We ran r²SCAN on CuGd$_2$KMo$_4$O$_{16}$ (C2/c, No. 15) and found that its elastic tensor component C$_{44}$ is 25.1 GPa, its elastic tensor component C$_{55}$ is 27.9 GPa, its elastic tensor component C$_{66}$ is 30.9 GPa, its elastic tensor component C$_{15}$ is 7.6 GPa, its elastic tensor component C$_{25}$ is 9.4 GPa and its elastic tensor component C$_{35}$ is 22.0 GPa.
When CrFeO$_3$ (R$\bar{3}$, No. 148) is calculated with r²SCAN+U, the elastic tensor component C$_{15}$ is -7.2 GPa.
We ran r²SCAN+rVV10 on Br$_5$IRb$_2$Ti (I4mm, No. 107) and found that its elastic tensor component C$_{11}$ is 30.4 GPa, its elastic tensor component C$_{12}$ is 6.0 GPa, its elastic tensor component C$_{13}$ is 12.7 GPa, its elastic tensor component C$_{33}$ is 23.7 GPa, its elastic tensor component C$_{44}$ is 11.5 GPa and its elastic tensor component C$_{66}$ is 4.8 GPa.
We ran r²SCAN on NiPd2Sb4 (C2/m) and found that its elastic tensor component C$_{46}$ is 15.7 GPa.
We ran r²SCAN+rVV10 on BiCa$_4$NSe (Cmcm, No. 63) and found that its elastic tensor component C$_{11}$ is 107 GPa, its elastic tensor component C$_{12}$ is 24.0 GPa, its elastic tensor component C$_{13}$ is 27.3 GPa, its elastic tensor component C$_{22}$ is 105 GPa, its elastic tensor component C$_{23}$ is 24.3 GPa and its elastic tensor component C$_{33}$ is 106 GPa.
When Cl$_5$CoLa$_4$ (C2/m, No. 12) is calculated with r²SCAN+rVV10, the elastic tensor component C$_{46}$ is -6.5 GPa.
We ran r²SCAN on SrAgGaF6 (P-31c) and found that its elastic tensor component C$_{11}$ is 116 GPa, its elastic tensor component C$_{12}$ is 76.3 GPa, its elastic tensor component C$_{13}$ is 37.7 GPa, its elastic tensor component C$_{33}$ is 33.9 GPa, its elastic tensor component C$_{44}$ is 14.6 GPa and its elastic tensor component C$_{15}$ is 1.8 GPa.
We ran r²SCAN+rVV10 on hexagonal Tb6FeBi2 (P-62m, hexagonal) and found that its elastic tensor component C$_{11}$ is 95.7 GPa, its elastic tensor component C$_{12}$ is 48.2 GPa, its elastic tensor component C$_{13}$ is 41.5 GPa, its elastic tensor component C$_{33}$ is 83.7 GPa and its elastic tensor component C$_{44}$ is 45.6 GPa.
We ran r²SCAN on CoAsS (Pmn21) and found that its elastic tensor component C$_{11}$ is 261 GPa, its elastic tensor component C$_{12}$ is 99.3 GPa, its elastic tensor component C$_{13}$ is 45.3 GPa, its elastic tensor component C$_{22}$ is 266 GPa, its elastic tensor component C$_{23}$ is 55.7 GPa and its elastic tensor component C$_{33}$ is 347 GPa.
When Ga$_3$NiRh$_2$ (P4/mmm, No. 123) is calculated with r²SCAN, the elastic tensor component C$_{11}$ is 244 GPa, the elastic tensor component C$_{12}$ is 165 GPa, the elastic tensor component C$_{13}$ is 181 GPa, the elastic tensor component C$_{33}$ is 244 GPa, the elastic tensor component C$_{44}$ is 85.9 GPa and the elastic tensor component C$_{66}$ is 87.3 GPa.
We ran r²SCAN on AgCa$_2$Pd$_2$ (Immm, No. 71) and found that its elastic tensor component C$_{11}$ is 120 GPa, its elastic tensor component C$_{12}$ is 81.5 GPa, its elastic tensor component C$_{13}$ is 36.4 GPa, its elastic tensor component C$_{22}$ is 104 GPa, its elastic tensor component C$_{23}$ is 41.0 GPa and its elastic tensor component C$_{33}$ is 98.7 GPa.
We ran r²SCAN on orthorhombic HoFeC2 (Amm2, orthorhombic) and found that its elastic tensor component C$_{44}$ is 126 GPa, its elastic tensor component C$_{55}$ is 78.3 GPa and its elastic tensor component C$_{66}$ is 88.3 GPa.